First-principles data

When TlICl (P21/c) is calculated with r2SCAN, the high-frequency dielectric constant ε∞ (r2SCAN) is 4.95.
We ran r2SCAN on GaAgTeSe (Cc, #9) and found that its high-frequency dielectric constant ε∞ (r2SCAN) is 8.90.
We ran r2SCAN on 2H-PbI2 and found that its high-frequency dielectric constant ε∞ (r2SCAN) is 5.66. In the lab, PbI2 (P-3m1) shows an electronic permittivity of 6.1 (2H, in the basal plane).